Ba2Pt6BP in R-3m, rhombohedral by r²SCAN => CIELAB lightness L* 77, CIELAB a* 1, CIE b* 5, CIELAB chroma 5
Nb4ZnC2Sb in P-6m2, hexagonal by r²SCAN => CIELAB lightness L* 77, CIELAB a* 2, CIE b* 2, CIELAB chroma 3
La6AsS5 in C2/m, monoclinic by r2SCAN+rVV10 => CIELAB lightness L* 44, CIELAB a* 28, CIE b* -15, CIELAB chroma 32
MoMn2PtN in P4/mmm by r²SCAN => CIELAB lightness L* 77, CIELAB a* -1, CIE b* 8, CIELAB chroma 8
Mg2Ni6B in Fm-3m, cubic by r²SCAN => CIELAB lightness L* 81, CIELAB a* -1, CIE b* 7, CIELAB chroma 7
Mg4AgAu15 in P4/mmm by r²SCAN => CIELAB lightness L* 85, CIELAB a* 7, CIE b* 13, CIELAB chroma 15
Nb12Au3Al in Pmmm, orthorhombic by r²SCAN => CIELAB lightness L* 84, CIELAB a* 1, CIE b* 2, CIELAB chroma 2
C16H8Cl3Cu2N4S4Se4 in P-1, triclinic by r2SCAN+rVV10 => CIELAB lightness L* 50, CIELAB a* 2, CIE b* 11, CIELAB chroma 11
PaRu2Au in P4/mmm, tetragonal by r²SCAN => CIELAB lightness L* 76, CIELAB a* 0.00, CIE b* 3, CIELAB chroma 3
Mg5Au6Ga in Immm, orthorhombic by r²SCAN => CIELAB lightness L* 94, CIELAB a* -1, CIE b* 0.00, CIELAB chroma 1
Sr2MgCu2Zn in Ibam, orthorhombic by r²SCAN => CIELAB lightness L* 89, CIELAB a* -6, CIE b* 10, CIELAB chroma 12
La2Pt3InSn4 in P-4m2, tetragonal by r²SCAN => CIELAB lightness L* 77, CIELAB a* -2, CIE b* 1, CIELAB chroma 3
LaAu2Al2 in I4/mmm, tetragonal by r²SCAN => CIELAB lightness L* 80, CIELAB a* -4, CIE b* 7, CIELAB chroma 8
Pd2ZnAl2 in P4/mbm by r²SCAN => CIELAB lightness L* 83, CIELAB a* -3, CIE b* 0.00, CIELAB chroma 3
Mg4Ir2GeSi in P-6m2, hexagonal by r²SCAN => CIELAB lightness L* 76, CIELAB a* 0.00, CIE b* 0.00, CIELAB chroma 0.00
ScNi5Ge2 in Immm by r²SCAN => CIELAB lightness L* 79, CIELAB a* 4, CIE b* 6, CIELAB chroma 7